DFT results

formula	symmetry	system	theory	result
GaLa$_{2}$N$_{3}$	C2/c, no. 15	(001) surface plane, N-terminated, with La beneath, from the bulk band edges	HSE06	valence band maximum below the vacuum level 4.59 eV
Sr$_{2}$CuP$_{2}$O$_{8}$	C2/m, no. 12	(20$\bar{1}$) surface plane, Sr-terminated, with O beneath, from the bulk band edges	r2SCAN	valence band maximum below the vacuum level 4.92 eV
Ge$_{4}$Se$_{9}$	Pca2$_{1}$, no. 29	point defect $\mathrm{Sb_{Se}}$, 4a (0.15, 0.34, 0.48)	r2SCAN+rVV10 with HSE06 band edges	no. of unpaired electrons for defect charge +1 0.00; no. of unpaired electrons for defect charge 0 1; no. of unpaired electrons for defect charge -1 0.00
CuHf$_{2}$Sb$_{3}$	P$\bar{4}$m2, no. 115	(100) surface plane, terminated by a half layer of HfSb$_{2}$, with HfCuSb beneath	r2SCAN	surface energy per unit area 1.16 J m⁻²